Task: estimate the r2SCAN+rVV10 result for the reaction NH3(g) → NH2* + H* (dissociative adsorption) at neighbouring atoms of two dimers in one row (bare Ge and bare Ge) on clean Si(001)-2×1 (2.36 nm² cell) (remark: a state with two lone dangling bonds may have a lower, spin-polarized form).
Answer: N–Ge distance for the bond formed in the reaction, in the product 1.86 Å and H–Ge distance for the bond formed in the reaction, in the product 1.53 Å